Simulation summary

In substituting for Ge (site 2 of 3) in SnGe3 (space group P-3m1) (1 in 24) was studied in r²SCAN (remark: doubtful), where its net spin moment of the cell equals 0.222 μB and its largest spin moment on one atom equals 0.014 μB. Within PBE, the neutral point defect $\mathrm{V_{Mg}}$ (site 1 of 2) in SnMg$_{2}$GeO$_{6}$ (space group R3) (supercell of 40 atoms) is found to have a net spin moment of the cell of 2 μB and a largest spin moment on one atom of 0.267 μB. Within r²SCAN, the point defect $\mathrm{O_{Br}}$ in K$_{4}$Br$_{3}$Cl (space group Im-3m) (1 out of 12) is found to have a net spin moment of the cell of 1 μB and a largest spin moment on one atom of 0.964 μB. The point defect $\mathrm{P_{O}}$ (site 1 of 4) in NbTaY$_{2}$O$_{8}$ (space group C2) (1 out of 16) was studied in r2SCAN+rVV10, where its net spin moment of the cell equals 1 μB and its largest spin moment on one atom equals 0.389 μB. Within PBEsol, the neutral point defect $\mathrm{V_{N}}$ (site 2 of 2) in β-silicon nitride (supercell of 28 atoms) (remark: doubtful) is found to have a net spin moment of the cell of 0.294 μB and a largest spin moment on one atom of 0.073 μB. The point defect $\mathrm{O_{H}}$ in RbKH$_{2}$ (space group P4/mmm) (x_O = 25%) was studied in LDA (remark: doubtful: the moment doesn't fit the electron count, so bands are partly filled on this k-mesh), where its net spin moment of the cell equals 0.744 μB and its largest spin moment on one atom equals 0.449 μB. Within PBEsol, a neutral Li vacancy (next to 1 As, 4 Li and 3 Sb) in Li6SbAs (space group R-3m) (32-atom cell) (remark: doubtful) is found to have a net spin moment of the cell of 0.315 μB and a largest spin moment on one atom of 0.024 μB. Within r²SCAN, the point defect $\mathrm{P_{Se}}$ in HfSSe (space group P3m1) (1 out of 9) (remark: doubtful) is found to have a net spin moment of the cell of 0.481 μB and a largest spin moment on one atom of 0.078 μB.